First-principles data

1. tetragonal Al3 Fe1 Sc4 (P4/mmm), (110) surface, film 4.5 angstroms in thickness: r²SCAN WF 3.1 eV
2. rhombohedral C4 Ti2 V1 W1 (R3m), (11-20) surface, film 4.5 angstroms in thickness: r²SCAN WF 4.2 eV
3. rhombohedral Al3 Cu1 (R-3m), (11-20) surface, film 4.2 angstroms in thickness: LDA WF 4.3 eV
4. tetragonal Hf2 Mn1 Rh1 (P4/mmm), (110) surface, film 6.7 angstroms in thickness: GGA-PBEsol WF 4.3 eV
5. tetragonal Ag1 Ru1 Ti4 (P4/mmm), (110) surface, film 8.5 angstroms in thickness: r²SCAN+D3(BJ)-ATM WF 4.1 eV
6. Nb8Mn (I4/mmm), (100) surface, 9.7 Å film: optPBE-vdW WF 3.9 eV
7. YMnC2 (P63/mmc), (11-20) surface, 5.0 Å film: r²SCAN (remark: doubtful: the cells may differ in a second way, such as a distortion that only some of them made, so their differences needn't come from the stated change) WF 2.6 eV
8. UCuSb2 (P4/nmm), (100) surface, 4.3 Å film: r²SCAN WF 4.6 eV
9. monoclinic Ba1 O3 Rh1 Sr1 (C2/m), (100) surface, film 13.0 angstroms in thickness: HSE (remark: doubtful) WF 2.6 eV
10. S4 Sb6 Se2 Te3, neutral Sb-on-S antisite defect (Sb_{S}) (site 3 of 4) in a sheet, 30-site supercell: LDA (remark: doubtful) WF 5.2 eV
11. Pt1 Zn3, (100) thin film, about 8 Å thick, with cobalt in place of the outermost platinum: GGA-PBEsol WF 4.5 eV
12. tetragonal Mg1 Ti1 Zr2 (P4/mmm), (110) surface, film 6.4 angstroms in thickness: SOGGA WF 3.6 eV
13. Hf2FeIn (P4/mmm), (110) surface, 4.3 Å film: r²SCAN WF 4.1 eV
14. tetragonal Au1 Ba1 Sc1 (P4/nmm), (101) surface, film 12.1 angstroms in thickness: AM05 WF 1.9 eV
15. B2 TiRu (Pm-3m), (110) surface, film 12.9 angstroms in thickness: r²SCAN WF 4.5 eV
16. trigonal In3 Sb2 (P-3m1), (10-10) surface, film 8.5 angstroms in thickness: HSE (remark: doubtful) WF 4.4 eV